Computed values

Q: What does rigid-ion Morse (force field) give for barium strontium titanium oxide (BaSrTi2O6) in P4/mmm?
A: The lowest Γ-point phonon frequency excluding acoustic modes (imaginary reported as negative) is 117.5 1/cm.

Q: What does DFT-PBE give for Bi4PO4I in C2/m?
A: The CBM effective mass is 0.17 m0.

Q: What does DFT-PBE give for Ni2PtTeO6 in R3 ([11-20] axis strained uniaxially by -2.4%)?
A: The strain averaged over the two transverse directions is 1.005 %.

Task: estimate the Stillinger-Weber (force field) result for Cd6S3Se2Te in Cm.
Answer: V/N 27.2 Å^3/atom

Q: What does rev-vdW-DF2 give for ZrWSeTe3 in P3m1?
A: The V/N is 26.5 Å^3/atom.

Q: What does DFT-PBE give for MgZnCu in Imma (+3.6% uniaxial strain along [100], other dimensions held)?
A: The N(E) within ~0.2 eV of EF is 0.266 states/eV per atom and the uniaxial normal stress (compression negative) is 4.720 GPa.

Task: estimate the DFT-PBEsol result for hafnium molybdenum nitride (HfMoN2) in P4/mmm.
Answer: N(E) within ~0.2 eV of EF 0.604 states/eV per atom and mean Fermi velocity ⟨vF⟩ 5.090 10⁵ m/s

Q: What does DFT-PBE give for PtCoGeSi in P2_1 ([100] axis strained uniaxially by -1.2%)?
A: The N(E) within ~0.2 eV of EF is 0.526 states/eV per atom, the strain energy Es is 0.599 meV/atom and the uniaxial normal stress (compression negative) is -1.183 GPa.

Q: What does PBE+D3(BJ) give for AlGa2B3N6 in P-6 (remark: doubtful)?
A: The hole effective mass (harmonic mean over directions) is 2.502 m0.

Q: What does PBEsol+D3 give for ordered Ga0.5Al1.5O3 in R-3 (R-3 site ordering, fraction of unlike pairs = 12%) (remark: doubtful: it includes the strain energy of another functional's geometry)?
A: The formation energy per atom is -2.84 eV atom⁻¹.

Q: What does r2SCAN+rVV10 give for lead cadmium sulfide (PbCdS2) in Cm?
A: The lattice parameter a is 11.81 Å, the lattice parameter b is 3.927 Å, the unit cell dimension c is 4.087 Å, the density is 6.724 g cm⁻³, the average nearest-neighbor distance is 2.680 Å and the lattice parameter β (conventional cell) is 90.03 degrees.

Q: What does DFT-PBE give for CdSiNSb in P3m1 (-0.75% uniaxial strain along [1-100])?
A: The strain energy Es is 0.349 meV/atom and the uniaxial normal stress (compression negative) is -0.707 GPa.

Task: estimate the MACE-MPA-0 (machine-learned potential) result for CuGaTi2S6 in P4/mmm.
Answer: V/N 20.3 Å^3/atom

Task: estimate the GFN1-xTB (tight binding) result for Al3PAs2 in P3m1 (constrained to the Ga3PAs2 lattice) (remark: without LO-TO splitting).
Answer: highest-frequency Γ mode without LO–TO splitting 356 1/cm

Task: estimate the DFT-PBE result for YCo4Al4Sn4 in I4/mmm.
Answer: V/N 16.4 Å^3/atom

Q: What does SCAN give for indium arsenide (InAs) in P4/mmm?
A: The N(E) within ~0.2 eV of EF is 0.476 states/eV per atom and the mean Fermi velocity ⟨vF⟩ is 11.33 10⁵ m/s.

Task: estimate the DFT-PBEsol result for ilmenite SnCdO3 in R-3 (under biaxial strain of +4.5% in the (11-20) plane, other dimensions fixed).
Answer: CBM effective mass 0.13 m0

Q: What does DFT-PBE give for a 2D sheet of ordered ReS1.5Se0.5 (remark: doubtful)?
A: The work function Φ is 4.68 eV.

Q: What does DFT (LDA) give for zirconium tantalum aluminum carbide (ZrTa3AlC5) in R3m ([0001] axis strained uniaxially by -0.75%)?
A: The strain averaged over the two transverse directions is 0.167 %.

Task: estimate the PBE+D3(BJ) result for ordered Al0.5Ga1.5O3 in Cm ((010)-plane biaxial strain: +2%).
Answer: hole effective mass (harmonic mean over directions) 3.449 m0

Task: estimate the DFT-PBE result for Mg3ZnO4 in Pm-3m (+1% biaxial strain in the (001) plane).
Answer: lowest Γ-point phonon frequency excluding acoustic modes (imaginary reported as negative) 170.6 1/cm

Task: estimate the r2SCAN+rVV10 result for NbTi3C2Si2 in Pmm2 (+1% biaxial strain in the (010) plane).
Answer: N(E) within ~0.2 eV of EF 0.615 states/eV per atom

Task: estimate the DFT-PBE result for HgMg3S3Se in P3m1.
Answer: bulk modulus B 51 GPa

Task: estimate the DFT-r2SCAN result for lanthanum yttrium gallium oxide (LaYGa2O6) in P4/mmm (remark: doubtful: it includes the strain energy of another functional's geometry).
Answer: formation energy per atom -2.87 eV atom⁻¹